{"compound": "the reaction CH3CH(CH3)CH3* → CH3CH(CH2)CH3* + H* on Al-terminated Al3Ti(110)", "method": "harmonic transition-state theory on optB88-vdW//rev-vdW-DF2", "remark": "the same calculation in rev-vdW-DF2 missed its lab check on barriers", "log10 of the rate constant of the forward reaction in s⁻¹ at 200 °C": -4.6, "log10 of the rate constant of the forward reaction in s⁻¹ at 300 °C": -1.7, "log10 of the rate constant of the forward reaction in s⁻¹ at 400 °C": 0.4, "lg(k_rev/s⁻¹) at 300 °C, site-normalised, unit coverages": 3.2, "reactive sticking coefficient at 300 °C (log10)": -13.5}
{"compound": "(001) CuCl2 surface", "system": "reaction Cu* + 2 Cl* + 2 HCOOH(g) → Cu vacancy + Cu(HCOO)2(g) + 2 HCl(g) at a top Cu atom (originally bonded to 4 Cl), surface unit cell of 1.67 nm²", "method": "r2SCAN+rVV10", "remark": "this method missed its lab check on which materials etch; a lower magnetic state may exist", "net reaction energy per atom removed [eV]": 3.72}
{"compound": "gaseous RuCpCl(CO)2⁺", "system": "doublet, cation of: dicarbonylchloro(cyclopentadienyl)ruthenium", "method": "ωB97X-D3(BJ)", "Hirshfeld partial charge on ruthenium [e]": 0.44, "Cp ligand charge (Hirshfeld) [e]": 0.40, "Hirshfeld partial charge on chlorine [e]": -0.12, "Hirshfeld partial charge on each coordinated CO [e]": 0.14, "integrated spin density on the Ru atom (Hirshfeld partitioning)": 0.56, "sum of Hirshfeld atomic spin populations over the Cp ligand": 0.09}
{"compound": "the reaction CH2NH2* → CH2* + NH2* on Mo/Si-terminated tetragonal MoSi2(110)", "method": "harmonic transition-state theory on RPBE//rev-vdW-DF2", "log10 of the rate constant of the forward reaction in s⁻¹ at 200 °C": 1.7, "log10 of the rate constant of the forward reaction in s⁻¹ at 300 °C": 3.8, "log10 of the rate constant of the forward reaction in s⁻¹ at 400 °C": 5.3, "lg(k_rev/s⁻¹) at 300 °C, site-normalised, unit coverages": -1.5}
{"compound": "gaseous GeHI", "system": "name: iodogermylene", "method": "binary-encounter-Bethe (BEB) theory on Hartree-Fock orbitals with an ωB97M-V threshold", "remark": "not checked against measurements", "total electron impact ionisation cross-section at 10 eV [Å²]": 0.254, "total electron impact ionisation cross-section at 12 eV [Å²]": 1.39, "total electron impact ionisation cross-section at 15 eV [Å²]": 3.45, "total electron impact ionisation cross-section at 20 eV [Å²]": 5.95, "total electron impact ionisation cross-section at 30 eV [Å²]": 8.64, "total electron impact ionisation cross-section at 50 eV [Å²]": 9.88}
{"compound": "the reaction CH3CHO* → CH3CO* + H* on Ru(10-15)", "method": "harmonic transition-state theory on rev-vdW-DF2", "remark": "this method missed its lab check on barriers", "log10 of the rate constant of the forward reaction in s⁻¹ at 200 °C": 12.9, "log10 of the rate constant of the forward reaction in s⁻¹ at 300 °C": 13.1, "log10 of the rate constant of the forward reaction in s⁻¹ at 400 °C": 13.1, "lg(k_rev/s⁻¹) at 300 °C, site-normalised, unit coverages": 9.2, "reactive sticking coefficient at 300 °C (log10)": 0.0}
{"compound": "dried amorphous SiO2 substrate with exposed, strained silicon sites and 1.4 × 10¹⁴ free OH groups per cm²", "system": "surface O atom (bonded to Si, and to B of the adsorbate; 0.9 Å below the adsorbate-free surface's top heavy atom) beside reacted BCl3 (split into BCl2 (on O) and Cl (on Si)), surface coverage 0.69 nm⁻²", "method": "r2SCAN+rVV10", "remark": "one small patch, and a learned potential made the glass; the surface is metastable, as it has a lower form; other products may be lower", "O–Si bond length [Å]": 1.64, "surface–adsorbate O–B bond length [Å]": 1.33}
{"compound": "(111)-oriented TiN with O on every N site of the next growth layer and H attached to one of every three such O atoms", "system": "O atom (in C4H8O; bonded to C, and to 3 Ti of the surface) of reacted butanal (turned into C4H9O2 (with OH from the slab, on Ti)), surface coverage 1.08 nm⁻²", "method": "r2SCAN ΔSCF on r2SCAN+rVV10 geometries", "remark": "not checked against measurements; an idealized termination; other products may be lower", "core-level O 1s binding-energy shift (relative to O bonded to C in gaseous butanal, after adding the adsorbate-free surface's work function) [eV]": -3.02, "initial-state part of the O 1s shift (relative to O bonded to C in gaseous butanal, after adding the adsorbate-free surface's work function) [eV]": 0.42, "final-state (screening) part of the O 1s shift (relative to O bonded to C in gaseous butanal, after adding the adsorbate-free surface's work function) [eV]": -3.44}
{"compound": "Al3Sc", "space_group": "Pm-3m, no. 221", "system": "Ti substituting for Al at the (111) coherent twin boundary", "method": "DFT (r2SCAN)", "μ(Ti) at the nearest site to the fault plane [μ_B]": 1.30, "local magnetic moment on Ti in the bulk-like region away from the fault [μ_B]": 1.27}
{"compound": "a-InGaO (In:Ga = 3:1)", "system": "In atom (bonded to 4 O; 3.94 Å from the defect) at interstitial H (charge +1; as a hydroxyl; nearest metals In at 2.5 Å, In at 2.7 Å, In at 2.7 Å, In at 2.9 Å and In at 3.2 Å)", "method": "LAK on r2SCAN geometries", "remark": "such values missed their lab check, which had only other elements; a learned potential made the glass", "¹¹⁵In C_Q [MHz]": -321}
{"compound": "fragmentation of an isolated InF(OH)2 molecule into InF(OH)⁻ and OH upon electron attachment", "method": "r2SCAN-D4//ωB97X-D3(BJ)", "remark": "not checked against measurements", "0 K thermochemical limit for the reaction [eV]": 0.63}
{"compound": "Ge(100)(2×1) with 0.5 ML OH and 0.5 ML H paired on each dimer, with OH confined to one side of the row", "system": "N atom (in C9H24HfN3; bonded to 2 C and Hf; one of 3 alike) of the adsorbed product of the step O-H* + Hf(NEtMe)4 → O-Hf(NEtMe)3* + HNEtMe, surface coverage 0.78 nm⁻²", "method": "PBEsol ΔSCF on r2SCAN+rVV10 geometries", "remark": "its lab check passed, but had no case like this; the product may have lower forms", "N 1s binding energy (referenced to the vacuum level of the adsorbate-free surface, calibrated to one measured line) [eV]": 402.43}
{"compound": "subsurface interstitial N under the Al-terminated RuAl(100) surface", "system": "1.4 N atoms/nm², most stable site up to 2.15 Å deep", "method": "rev-vdW-DF2", "maximum displacement of the host atoms [Å]": 0.66, "elastic strain energy stored in the host lattice [eV]": 1.44}
{"compound": "freestanding (001)-oriented antipolar Pbca HfO2 thin film with a thickness of 6 cation layers", "system": "hkl in the 10.0 × 5.2 × 5.0 Å cell setting, NH-for-O substitution at 2 per 52 Å² on each face", "method": "one-shot HSE06 on r2SCAN+rVV10 orbitals and geometries", "remark": "not checked against measurements; sensitive to the arrangement of H; the k-mesh can miss a band edge", "electron affinity from the bulk CBM, averaged over both surfaces [eV]": 1.41}
{"compound": "AlCl3⁻ + NH3⁺ ion-pair channel of gas-phase AlCl3(NH3) under electron impact", "method": "CCSD(T)//ωB97X-D3(BJ)", "remark": "not checked against measurements", "0 K thermochemical limit for the reaction [eV]": 10.39}
{"compound": "TaCl4", "space_group": "C2/m", "method": "optB88-vdW//rev-vdW-DF2", "remark": "not checked against measurements", "free energy of formation at 200 °C from solid tantalum and Cl2 gas at 1 bar, with harmonic phonons [eV atom⁻¹]": -1.237, "free energy of formation at 300 °C from solid tantalum and Cl2 gas at 1 bar, with harmonic phonons [eV atom⁻¹]": -1.173, "free energy of formation at 400 °C from solid tantalum and Cl2 gas at 1 bar, with harmonic phonons [eV atom⁻¹]": -1.110}
{"compound": "Ag", "space_group": "Fm-3m", "system": "jump of one solute W atom into a neighboring Ag vacancy, 2.9 Å jump with fractional vector 0, 0.5, 0.5", "method": "RPBE", "remark": "not checked against measurements; sensitive to the k-points; not relaxed in its magnetic state", "migration barrier [eV]": 0.88}
{"compound": "Cu (111), bare", "system": "reaction iPrOH → OiPr* + H* (by O-H scission; iPrOH = isopropanol), 0.88 nm² surface unit cell", "method": "r2SCAN+rVV10", "Bader charge on the reacting O atom in the transition state [e]": -1.08, "Bader charge on the reacting H atom in the transition state [e]": 0.11}
{"compound": "the gas-phase dissociative ionization e⁻ + ZnMeCl → ZnMe⁺ + Cl + 2 e⁻", "method": "CCSD(T)//ωB97X-D3(BJ)", "remark": "not checked against measurements", "0 K thermochemical limit for the reaction [eV]": 11.98}
{"compound": "Hf0.5Zr0.5O2 (orthorhombic, (100) orientation) on SiO2 (amorphous)", "system": "Hf atom (bonded to 7 O at 1.94 to 2.53 Å and 1 H at 2.01 Å; bonded to the added H; 1.5 Å into the orthorhombic Hf0.5Zr0.5O2 from the interface) at interstitial H (charge -1; 3.4 Å into the orthorhombic Hf0.5Zr0.5O2 from the interface) in a stack", "method": "PBEsol ΔSCF on HSE06 geometries", "remark": "atoms' shifts narrowly missed their lab check; one small model of the interface; the alloy is an ordered stand-in; the frozen core made Hf's shifts 21% too large in test molecules", "Hf 4f core-level shift relative to the same atom in the defect-free structure [eV]": -0.45, "Hf 4f initial-state shift referenced to the same atom without the defect [eV]": -0.31, "ΔEB^final(Hf 4f), screening term only, vs. the same atom without the defect [eV]": -0.14}
{"compound": "amorphous InGaZnO4 of low density (4.75 g/cm³)", "system": "O atom (bonded to 2 In and 1 Ga; 2.79 Å from the defect) at an O vacancy holding two H (charge 0; as two H on metals; the missing O was bonded to 2 In and 1 Zn; nearest metals In at 2.1 Å, In at 2.5 Å, Zn at 2.5 Å, Zn at 2.6 Å and Zn at 3.7 Å)", "method": "LAK on r2SCAN geometries", "remark": "such values missed their lab check; a learned potential made the glass", "C_Q (e²qQ/h) of ¹⁷O [MHz]": 5.37}
{"compound": "Σ13 [001] symmetric tilt grain boundary with (510) boundary planes in RhAl (CsCl structure)", "method": "DFT (r2SCAN)", "largest interstitial void radius, measured to the nearest nucleus [Å]": 2.28}
{"compound": "gas-phase ion-pair dissociation e⁻ + BF(OH2) → B(OH2)⁺ + F⁻ + e⁻", "method": "r2SCAN-D4//ωB97X-D3(BJ)", "remark": "not checked against measurements; the neutral has a lower form", "0 K thermochemical limit for the reaction [eV]": 10.63}
{"compound": "amorphous indium gallium zinc oxide with an atomic ratio of In:Ga:Zn = 1:1:2", "system": "O atom (bonded to 1 In and 2 Zn; to 1 In, 1 Ga and 1 Zn without the defect; 2.44 Å from the defect) at an O vacancy holding one H (charge -1; as H on metal; the missing O was bonded to 2 Ga and 1 Zn; nearest metals Ga at 1.6 Å, Zn at 2.0 Å, In at 3.0 Å, Zn at 3.2 Å and Zn at 3.4 Å)", "method": "LAK on r2SCAN geometries", "remark": "such values missed their lab check; a learned potential made the glass; it may ionize in a larger cell; metals trap two of the electrons, and in HSE06 such forms are almost never as stable as charge +1; includes a lasting rearrangement of the glass", "C_Q (e²qQ/h) of ¹⁷O [MHz]": 5.44}
{"compound": "amorphous In-Zn oxide (In:Zn = 1:1)", "system": "In atom (neighbours O at 2.05, 2.06, 2.14, 2.23 and 2.25 Å; nearest metal Zn at 3.09 Å; 4.46 Å from the defect) at an O vacancy holding two H (charge +1; as two H on metals; the missing O was bonded to 2 In and 1 Zn; nearest metals Zn at 1.8 Å, In at 2.1 Å, In at 2.2 Å, In at 3.2 Å and In at 3.4 Å)", "method": "DFT (r2SCAN)", "remark": "a learned potential made the glass; the structure isn't a minimum in HSE06; this method's Ga and In couplings were 30 to 70% too small in two measured radicals; the isotropic part lacks core polarization; this form is never the stable one in HSE06", "¹¹⁵In isotropic hyperfine coupling constant [MHz]": -35.8, "principal hyperfine parameter Aii of ¹¹⁵In (smallest in magnitude) [MHz]": -34.7, "¹¹⁵In HFCC (intermediate-magnitude principal component) [MHz]": -36.0, "¹¹⁵In hyperfine coupling tensor principal component (largest in magnitude) [MHz]": -36.5}
{"compound": "the reaction SiH2F2* → SiHF2* + H* on Ir(111)", "method": "rev-vdW-DF2", "remark": "this method missed its lab check; it probably has a faster way to split; no saddle, as the path falls straight to the products; a reactant or product has no intact minimum", "maximum energy along the proposed reaction path, relative to the gas-phase reactant [eV]": -1.27}
{"compound": "(100) surface of β-ZrF4", "system": "reaction Zr* + 4 F* + Zn(C2H5)2(g) → Zr vacancy + ZrF3(C2H5)(g) + ZnF(C2H5)(g) at a top Zr atom (originally bonded to 6 F), surface unit cell of 1.54 nm²", "method": "rev-vdW-DF2//r2SCAN+rVV10", "remark": "r2SCAN+rVV10 missed its lab check on which materials etch", "net reaction energy per atom removed [eV]": 3.68}
{"compound": "H interstitial in amorphous Ga-Zn-O (Ga:Zn = 5:1)", "system": "realization no. 4 of the 174-atom cell", "method": "HSE06 (relaxed in HSE06) + transition-state theory with r2SCAN prefactors", "remark": "a learned potential made the glass; the activation energy is too high, to judge by measurements", "log₁₀(D / cm² s⁻¹) at 100 °C for EF = E_CBM, including trapping at q = -1": -22.2, "log₁₀(D / cm² s⁻¹) at 200 °C for EF = E_CBM, including trapping at q = -1": -17.7, "log₁₀(D / cm² s⁻¹) at 300 °C for EF = E_CBM, including trapping at q = -1": -14.7, "log₁₀(D / cm² s⁻¹) at 400 °C for EF = E_CBM, including trapping at q = -1": -12.7}
{"compound": "N monovacancy near the interface of h-BN-capped monolayer WSe2", "system": "1.9 Å into the h-BN from interface 1, total charge +2, reaction: H in the N vacancy → the vacancy + H on a nearby anion", "method": "HISS + transition-state theory with a kT/h prefactor", "remark": "one path at one site in one model; not checked against measurements", "lg(kf/s⁻¹), ZPE-corrected, at 125 °C": -11.6, "lg(kf/s⁻¹), ZPE-corrected, at 400 °C": -1.3, "log10(k_rev/s⁻¹) with zero-point energy correction at 125 °C": -5.6, "log10(k_rev/s⁻¹) with zero-point energy correction at 400 °C": 2.2}
{"compound": "OSG network (SiCOH) of composition Si22C22O33H66 with as many CH3 groups as silicon atoms", "system": "reaction Si-O + H2O → Si-OH + H-O of one molecule with one Si-O bond, for one representative 1.63 Å Si–O bond, attacked Si coordinated by 3 O and 1 C, leaving O by 2 Si, Si–O–Si angle 148°", "method": "r2SCAN on r2SCAN+rVV10 geometries", "remark": "barely checked against measurements; the glass is a bond-switching model; probably about 0.2 eV too low, to judge by coupled cluster on molecules", "saddle-point energy (isolated molecule + pristine glass taken as zero) [eV]": 1.58, "ETS − E(lowest state of the molecule beside the bond) [eV]": 1.71}
{"compound": "the gas-phase reaction CH2C(OH)CHCO → CH2CCCO + H2O", "method": "r2SCAN-D4//PBE0-D3(BJ)", "remark": "the same calculation in ωB97M-V missed its lab check on main-group barriers", "activation enthalpy of an individual reaction step at 298 K [kJ mol⁻¹]": 241.0}
{"compound": "solution-phase equilibrium CH3O3S⁻ + [Co(H2O)6]²⁺ ⇌ [Co(CH3O3S)(H2O)5]⁺ + H2O (solvent: water)", "system": "ligand, in any protonation state: methanesulfonate", "method": "ωB97M-V/C-PCM//B3LYP-D4 with no outer waters", "remark": "the same calculation in ωB97M-V/SMD missed its lab check", "log₁₀ K_bind (25 °C)": 6.2}